| Formula | Symmetry | Case | Functional | Remark | Result |
|---|---|---|---|---|---|
| SbIn | Pm-3m | in the unit cell of RhIn | DFT-PBE | doubtful | mean density of states in a window of roughly ±0.2 eV centred on EF 0.382 states/eV per atom |
| Al₂Sr₃Si₂ | Immm | - | DFT-PBEsol | - | mean density of states in a window of roughly ±0.2 eV centred on EF 0.309 states/eV per atom |
| Nb₂W₃ | R-3m | - | optB86b-vdW | - | mean density of states in a window of roughly ±0.2 eV centred on EF 0.468 states/eV per atom |
| Ti₂CAs | R-3m | - | DFT-PBEsol | - | mean density of states in a window of roughly ±0.2 eV centred on EF 0.773 states/eV per atom; avg. Fermi velocity vF 2.984 10⁵ m/s; G_Hill 44.72 GPa; Young's modulus E in the Hill approximation 123.5 GPa; C11 219.1 GPa; C12 176.0 GPa |